Simulation summary

gas-phase formation of PH₂SiH₂I and HI from SiH₂I₂ and PH₃ by protonolysis
functional: transition-state theory with Eckart tunneling on ωB97M-V//ωB97X-D3(BJ)
remark: this method missed its lab check on rates
log10 of the reaction efficiency k/k_coll at 100 °C in the high-pressure limit: -20.4
log10 of the reaction efficiency k/k_coll at 200 °C in the high-pressure limit: -17.0
log10 of the reaction efficiency k/k_coll at 300 °C in the high-pressure limit: -14.7
log10 of the reaction efficiency k/k_coll at 400 °C in the high-pressure limit: -13.0

the gas-phase abstraction Ta(CH3O)5 + CH3 → Ta(CH3O)4(HCHO) + CH4
functional: transition-state theory with Eckart tunneling on ωB97M-V//ωB97X-D3(BJ)
remark: not checked against measurements
log10 of the reaction efficiency k/k_coll at 100 °C in the high-pressure limit: -9.4
log10 of the reaction efficiency k/k_coll at 200 °C in the high-pressure limit: -8.6
log10 of the reaction efficiency k/k_coll at 300 °C in the high-pressure limit: -7.9
log10 of the reaction efficiency k/k_coll at 400 °C in the high-pressure limit: -7.4

gas-phase formation of Mo(NH₂)₂Cl₃ and HCl from Mo(NH₂)Cl₄ and NH₃ by protonolysis
functional: transition-state theory with Eckart tunneling on ωB97M-V//ωB97X-D3(BJ)
remark: this method missed its lab check on rates
log10 of the reaction efficiency k/k_coll at 100 °C in the high-pressure limit: -8.5
log10 of the reaction efficiency k/k_coll at 200 °C in the high-pressure limit: -7.7
log10 of the reaction efficiency k/k_coll at 300 °C in the high-pressure limit: -7.1
log10 of the reaction efficiency k/k_coll at 400 °C in the high-pressure limit: -6.7

gas-phase formation of SiH₃CH₃ and CH₄ from SiH₂(CH₃)₂ and H₂ by protonolysis
functional: transition-state theory with Eckart tunneling on ωB97M-V//ωB97X-D3(BJ)
remark: this method missed its lab check on rates
log10 of the reaction efficiency k/k_coll at 100 °C in the high-pressure limit: -44.1
log10 of the reaction efficiency k/k_coll at 200 °C in the high-pressure limit: -35.8
log10 of the reaction efficiency k/k_coll at 300 °C in the high-pressure limit: -30.2
log10 of the reaction efficiency k/k_coll at 400 °C in the high-pressure limit: -26.2

gas-phase abstraction Ir(EtCp)(CO)2 + H → Ir(cyclo[C(CH2CH2)CHCHCHCH])(CO)2 + H2
functional: transition-state theory with Eckart tunneling on ωB97M-V//ωB97X-D3(BJ)
remark: not checked against measurements
log10 of the reaction efficiency k/k_coll at 100 °C in the high-pressure limit: -7.5
log10 of the reaction efficiency k/k_coll at 200 °C in the high-pressure limit: -6.5
log10 of the reaction efficiency k/k_coll at 300 °C in the high-pressure limit: -5.8
log10 of the reaction efficiency k/k_coll at 400 °C in the high-pressure limit: -5.3

the gas-phase oxidative addition Rh(hfac)(CO)2 + HCl → RhH(hfac)Cl(CO)2, hfac: hexafluoroacetylacetonate
functional: transition-state theory with Eckart tunneling on ωB97M-V//ωB97X-D3(BJ)
remark: this method missed its lab check on rates; may be far slower at low pressure
log10 of the reaction efficiency k/k_coll at 100 °C in the high-pressure limit: -16.9
log10 of the reaction efficiency k/k_coll at 200 °C in the high-pressure limit: -14.1
log10 of the reaction efficiency k/k_coll at 300 °C in the high-pressure limit: -12.3
log10 of the reaction efficiency k/k_coll at 400 °C in the high-pressure limit: -11.0

gas-phase reaction between Rh(hfac)(CO)₂ and AlCl₃ that forms RhCl(CO)₂ and Al(hfac)Cl₂, hfac: hexafluoroacetylacetonate
functional: transition-state theory with Eckart tunneling on ωB97M-V//ωB97X-D3(BJ)
remark: not checked against measurements; in ωB97M-V at 300 °C it's limited by collisions, so only an upper bound; overstated, as the saddle lies below the reactants; the pair may be trapped as a complex
log10 of the reaction efficiency k/k_coll at 100 °C in the high-pressure limit: 0.0
log10 of the reaction efficiency k/k_coll at 200 °C in the high-pressure limit: 0.0
log10 of the reaction efficiency k/k_coll at 300 °C in the high-pressure limit: -0.1
log10 of the reaction efficiency k/k_coll at 400 °C in the high-pressure limit: -0.5

gas-phase ligand exchange between ZrF₄ and SiH(CH₃)₃ to form ZrHF₃ and SiF(CH₃)₃
functional: transition-state theory with Eckart tunneling on ωB97M-V//ωB97X-D3(BJ)
remark: not checked against measurements
log10 of the reaction efficiency k/k_coll at 100 °C in the high-pressure limit: -16.1
log10 of the reaction efficiency k/k_coll at 200 °C in the high-pressure limit: -13.7
log10 of the reaction efficiency k/k_coll at 300 °C in the high-pressure limit: -12.2
log10 of the reaction efficiency k/k_coll at 400 °C in the high-pressure limit: -11.2

gas-phase formation of MoO(NH₂NH)Cl₂ and HCl from MoOCl₃ and N₂H₄ by protonolysis
functional: transition-state theory with Eckart tunneling on ωB97M-V//ωB97X-D3(BJ)
remark: this method missed its lab check on rates; overstated, as the saddle lies below the reactants
log10 of the reaction efficiency k/k_coll at 100 °C in the high-pressure limit: -2.7
log10 of the reaction efficiency k/k_coll at 200 °C in the high-pressure limit: -3.5
log10 of the reaction efficiency k/k_coll at 300 °C in the high-pressure limit: -3.9
log10 of the reaction efficiency k/k_coll at 400 °C in the high-pressure limit: -4.3

gas-phase reaction Rh(acac)(COD) + CH₃OH → RhH(CH₃O)(acac)(COD), acac: acetylacetonate, cod: 1,5-cyclooctadiene
functional: transition-state theory with Eckart tunneling on ωB97M-V//ωB97X-D3(BJ)
remark: this method missed its lab check on rates; may be far slower at low pressure
log10 of the reaction efficiency k/k_coll at 100 °C in the high-pressure limit: -28.0
log10 of the reaction efficiency k/k_coll at 200 °C in the high-pressure limit: -23.4
log10 of the reaction efficiency k/k_coll at 300 °C in the high-pressure limit: -20.3
log10 of the reaction efficiency k/k_coll at 400 °C in the high-pressure limit: -18.1

bimolecular gas-phase abstraction step Cl + SiCl(CH₃)₃ → SiCl(CH₂)(CH₃)₂ + HCl
functional: transition-state theory with Eckart tunneling on ωB97M-V//ωB97X-D3(BJ)
log10 of the reaction efficiency k/k_coll at 100 °C in the high-pressure limit: -1.7
log10 of the reaction efficiency k/k_coll at 200 °C in the high-pressure limit: -1.8
log10 of the reaction efficiency k/k_coll at 300 °C in the high-pressure limit: -1.9
log10 of the reaction efficiency k/k_coll at 400 °C in the high-pressure limit: -2.0

gas-phase reaction Hf(MeCp)2(CH3)2 + SiF(OH)(OSiH3)2 → Hf(OSiF(OSiH3)2)(MeCp)(CH3)2 + MeCpH, second reactant: a molecular model of a silanol beside a fluoride; surface modeled: silica; MeCpH: 1-methylcyclopentadiene
functional: transition-state theory with Eckart tunneling on ωB97M-V//ωB97X-D3(BJ)
remark: not checked against measurements; part of the path wasn't followed, so the barrier may be higher
log10 of the reaction efficiency k/k_coll at 100 °C in the high-pressure limit: -14.9
log10 of the reaction efficiency k/k_coll at 200 °C in the high-pressure limit: -13.6
log10 of the reaction efficiency k/k_coll at 300 °C in the high-pressure limit: -12.7
log10 of the reaction efficiency k/k_coll at 400 °C in the high-pressure limit: -12.0

gas-phase ligand exchange between InF₃ and SiCl₄ to form InClF₂ and SiCl₃F
functional: transition-state theory with Eckart tunneling on ωB97M-V//ωB97X-D3(BJ)
remark: not checked against measurements; part of the path wasn't followed, so the barrier may be higher; overstated, as the saddle lies below the reactants
log10 of the reaction efficiency k/k_coll at 100 °C in the high-pressure limit: -1.4
log10 of the reaction efficiency k/k_coll at 200 °C in the high-pressure limit: -2.1
log10 of the reaction efficiency k/k_coll at 300 °C in the high-pressure limit: -2.6
log10 of the reaction efficiency k/k_coll at 400 °C in the high-pressure limit: -2.9

the gas-phase ligand exchange HfF4 + SnCl4 → HfClF3 + SnCl3F
functional: transition-state theory with Eckart tunneling on ωB97M-V//ωB97X-D3(BJ)
remark: not checked against measurements; overstated, as the saddle lies below the reactants
log10 of the reaction efficiency k/k_coll at 100 °C in the high-pressure limit: -6.1
log10 of the reaction efficiency k/k_coll at 200 °C in the high-pressure limit: -4.6
log10 of the reaction efficiency k/k_coll at 300 °C in the high-pressure limit: -4.0
log10 of the reaction efficiency k/k_coll at 400 °C in the high-pressure limit: -4.0

protolytic ligand substitution of VCl₄(g) with CH₃CH(CH₃)OH(g) that produces V(CH₃CH(CH₃)O)Cl₃(g) and releases HCl(g)
functional: transition-state theory with Eckart tunneling on ωB97M-V//ωB97X-D3(BJ)
remark: this method missed its lab check on rates
log10 of the reaction efficiency k/k_coll at 100 °C in the high-pressure limit: -6.5
log10 of the reaction efficiency k/k_coll at 200 °C in the high-pressure limit: -6.3
log10 of the reaction efficiency k/k_coll at 300 °C in the high-pressure limit: -6.2
log10 of the reaction efficiency k/k_coll at 400 °C in the high-pressure limit: -6.0

gas-phase ligand exchange between SiCl₃CH₂CH₃ and Zn(C₂H₅)₂ to form SiCl₂(CH₂CH₃)₂ and Zn(C₂H₅)Cl
functional: transition-state theory with Eckart tunneling on ωB97M-V//ωB97X-D3(BJ)
remark: not checked against measurements
log10 of the reaction efficiency k/k_coll at 100 °C in the high-pressure limit: -20.2
log10 of the reaction efficiency k/k_coll at 200 °C in the high-pressure limit: -17.4
log10 of the reaction efficiency k/k_coll at 300 °C in the high-pressure limit: -15.6
log10 of the reaction efficiency k/k_coll at 400 °C in the high-pressure limit: -14.3